Simulation summary

Calculations on the (110) surface plane of Mg$_2$ZnSeS$_2$ [Cmc2$_1$] with DFT (r2SCAN) yield an IP of 6.7 eV.
With DFT (r2SCAN), we obtain for the (001) surface of monoclinic AlNbO4 [C2/m] an IP of 7.2 eV.
Calculations on the (010) surface plane of BiTaO$_4$ [P$\bar{1}$] with DFT (r2SCAN) yield an IP of 5.8 eV.
With r2SCAN+rVV10, we obtain for the (0001) surface plane of PbAlIO$_6$ [P312] an IP of 5.7 eV.
With r2SCAN+U, we obtain for the (110) surface plane of sodalite-type Ca$_4$Al$_6$O$_{13}$ an IP of 4.8 eV.
Calculations on the (30$\bar{1}$) surface plane of ordered MgSiSb$_{1.5}$P$_{0.5}$ [C2] with DFT (r2SCAN) yield an IP of 5.1 eV.
With r2SCAN+U, we obtain for the (51$\bar{1}$) surface plane of TlBa$_2$FeO$_5$ [C2/c] an IP of 4.5 eV.
Calculations on the (110) surface plane of Al$_2$GeS [I$\bar{4}$2d] with r2SCAN+rVV10 yield an IP of 5.2 eV.
With r2SCAN+rVV10, we obtain for the (10$\bar{1}$4) surface plane of KSmS$_2$ [R$\bar{3}$m] (remark: 4f levels left out) an IP of 5.0 eV.
With r2SCAN+rVV10, we obtain for the (0001) surface plane of Sb$_2$TeCl [R$\bar{3}$m] an IP of 4.2 eV.
Calculations on the (010) surface plane of Ni$_5$GeO$_4$(BO$_3$)$_2$ [Pnma] with r2SCAN+U yield an IP of 5.3 eV.
With r2SCAN+rVV10, we obtain for the (100) surface of Nd2(CN2)3 [C2/m] (remark: 4f levels left out) an IP of 5.5 eV.
Calculations on the (010) surface plane of AgCdInS$_3$ [Cm] with DFT (r2SCAN) yield an IP of 6.0 eV.
Calculations on the (0001) surface plane of CdMoN$_2$ [P6$_3$/mmc] with DFT (r2SCAN) yield an IP of 4.6 eV.
Calculations on the (11-20) surface of Ag3NSeO3 [R3c] with DFT (r2SCAN) yield an IP of 5.4 eV.
Calculations on the (013) surface of BaHo2NiO5 [Immm] with r2SCAN+U (remark: 4f levels left out) yield an IP of 4.4 eV.
With DFT (r2SCAN), we obtain for the (101) surface of GaOF [P41212] an IP of 8.5 eV.
Calculations on the (0001) surface plane of MoSeS [P$\bar{3}$m1] with r2SCAN+D4 yield an IP of 4.8 eV.
Calculations on the (0001) surface plane of ZnGa$_2$S$_4$ [P$\bar{3}$m1] with r2SCAN+rVV10 yield an IP of 4.8 eV.
Calculations on the (010) surface plane of SrSn$_2$O$_3$ [Pnma] with r2SCAN+rVV10 yield an IP of 5.2 eV.
Calculations on the (100) surface of Be2PN3 [Cmc21] with DFT (r2SCAN) yield an IP of 6.5 eV.
When the (110) surface of InSb (F-43m) is measured, the ionisation energy is 4.77 eV (single crystal, (110) face, photoelectric threshold). With DFT (r2SCAN), we obtain for the (110) surface of zinc-blende InSb [F-43m] an IP of 4.7 eV.
With DFT (r2SCAN), we obtain for the (01$\bar{1}$8) surface plane of Ca$_3$PbSe$_4$ [R$\bar{3}$m] an IP of 4.7 eV.
Calculations on the (100) surface plane of gamma-P$_3$N$_5$ with DFT (r2SCAN) yield an IP of 7.6 eV.
Calculations on the (130) surface plane of Mg$_3$TeSe$_2$ [Immm] with r2SCAN+rVV10 yield an IP of 5.3 eV.
Calculations on the (110) surface plane of MgGa$_2$SiN$_4$ [Pmn2$_1$] with r2SCAN+rVV10 yield an IP of 5.2 eV.
Calculations on the (100) surface plane of pekovite (SrSi$_2$B$_2$O$_8$) with DFT (r2SCAN) yield an IP of 7.0 eV.
With r2SCAN+rVV10, we obtain for the (11-1) surface of Cs2TiSe4 [C2/m] an IP of 4.5 eV.
Calculations on the (010) surface of ScGaS3 [Cmc21] with r2SCAN+rVV10 yield an IP of 6.7 eV.
With r2SCAN+rVV10, we obtain for the (100) surface plane of zircon-type HfSiO$_4$ an IP of 7.8 eV.
Calculations on the (11$\bar{2}$0) surface plane of CdAl$_4$As$_4$Se [R3m] with r2SCAN+rVV10 yield an IP of 5.7 eV.
Calculations on the (010) surface plane of PtSnS [Pca2$_1$] with DFT (r2SCAN) yield an IP of 5.8 eV.